Computed values

- orthorhombic Al₃InAsPSb₂ (Pmm2, no. 25): DFT (PBE) formation enthalpy -0.26 eV atom⁻¹
- monoclinic ordered BiBr₁.₅I₁.₅ (Cm, no. 8): r²SCAN+rVV10 (remark: doubtful: it includes the strain energy of another functional's geometry) formation enthalpy -0.92 eV atom⁻¹
- rhombohedral Ni₂Co₃Si₁₀ (R3̄m, no. 166): optB88-vdW (remark: doubtful: it includes the strain energy of another functional's geometry) formation enthalpy -0.33 eV atom⁻¹
- monoclinic W₃NbSe₇S (Pm, no. 6): PET-OMAD-S (machine-learned potential) (remark: doubtful: it includes the strain energy of another functional's geometry) formation enthalpy -0.57 eV atom⁻¹
- rhombohedral BiNbLi₂O₆ (R3̄, no. 148): MACE-MPA-0 (machine-learned potential) formation enthalpy -1.97 eV atom⁻¹
- Sb2SSeTe (R3m): DFT-LDA (remark: doubtful: it includes the strain energy of another functional's geometry) formation enthalpy -0.23 eV atom⁻¹
- wurtzite BP (P63mc): PET-OMat-S (machine-learned potential) formation enthalpy -0.41 eV atom⁻¹ [observed: BP (cubic, F-43m): formation enthalpy = -27.6 kcal/mol (298 K)]
- Ga3TeSeS, sheet: DFT-LDA (remark: doubtful: it includes the strain energy of another functional's geometry) formation enthalpy -0.47 eV atom⁻¹
- monoclinic ZrTaS₄ (P2/m, no. 10): r²SCAN+rVV10 (remark: doubtful: it includes the strain energy of another functional's geometry) formation enthalpy -1.52 eV atom⁻¹
- CdPbSnS3 (Pm): DFT-LDA (remark: doubtful: it includes the strain energy of another functional's geometry) formation enthalpy -0.51 eV atom⁻¹
- tetragonal ordered Ta₀.₅Nb₀.₅Se₄ (P422, no. 89): DFT (PBEsol) formation enthalpy -0.57 eV atom⁻¹
- HfPt2Se6 (C2/m), sheet, 1 layer: DFT (PBE) (remark: doubtful: it includes the strain energy of another functional's geometry) formation enthalpy -0.69 eV atom⁻¹
- rhombohedral ordered Cs₀.₅Na₀.₅Cl (R3̄m, no. 166): PBEsol+D3(BJ) (remark: doubtful: it includes the strain energy of another functional's geometry) formation enthalpy -1.99 eV atom⁻¹
- monoclinic HgCd₄MgS₆ (Cm, no. 8): AM05 formation enthalpy -0.68 eV atom⁻¹
- MnZrO3 (R3c): DFT (PBEsol) (remark: not the ground state) formation enthalpy -2.66 eV atom⁻¹
- Ge4SOSeTe (Pm): r²SCAN+rVV10 formation enthalpy -0.33 eV atom⁻¹